First-principles data

The (110) face of CsCl-type cesium auride (Pm-3m) was studied in r²SCAN, where its VBM depth below vacuum equals 3.82 eV. Experiment gives CsAu (Pm-3m) an ionisation energy of 4 eV (photoemission threshold).